{"compound": "am-InGaZnO₄", "system": "O atom (bonded to 1 In, 1 Ga and 1 Zn; 3.77 Å from the defect) at an O vacancy (charge 0; the missing O was bonded to 1 In, 2 Ga and 1 Zn; nearest metals In at 1.6 Å, Zn at 2.0 Å, Ga at 2.3 Å, Ga at 2.5 Å and Ga at 2.8 Å)", "method": "LAK on r2SCAN geometries", "remark": "such values missed their lab check; a learned potential made the glass; the sign means little, as η is near 1", "¹⁷O QCC (C_Q) [MHz]": -4.16}